Simulation summary

Q: What does r2SCAN give for In₃SiTe₂ in P3̄m1, trigonal?
A: The magnetic moment is 0.00 μB per atom.

Q: What does r2SCAN+rVV10 give for Li2ThI6 in P-31m?
A: The magnetic moment is 0.00 μB per atom.

Task: estimate the r2SCAN result for InSCl in Pmmn, orthorhombic.
Answer: magnetic moment 0.00 μB per atom

Task: estimate the r2SCAN result for Bi₂SrLiBr in I4/mmm, tetragonal.
Answer: magnetic moment 0.00 μB per atom

Task: estimate the r2SCAN result for Sr2TaReO6 in Fm-3m.
Answer: magnetic moment 0.20 μB per atom

Task: estimate the r2SCAN result for Ca₂NaSbTe₄ in Cm, monoclinic.
Answer: magnetic moment 0.00 μB per atom

Task: estimate the r2SCAN+rVV10 result for In₂Hf₂CCl₂ in R3̄m, rhombohedral.
Answer: magnetic moment 0.00 μB per atom

Q: What does r2SCAN+rVV10 give for W₂ScLuN₆ in R3, rhombohedral?
A: The magnetic moment is 0.00 μB per atom.